First-principles data

elementary step CH3C(O)2CHC(CH2)O* + O* → CH3C(O)2CHC(CH)O* + OH* on Ru(10-15) | rev-vdW-DF2 | C–H distance in the transition state, breaking bond: 1.56 angstrom | d_TS(H-O), forming bond: 1.13 angstrom | magnitude of the imaginary frequency at the transition state in the rigid-slab approximation: 1001 1/cm | Q_ads^TS (Bader, net): -2.29 e | ΔZPE‡ (forward): -0.18 eV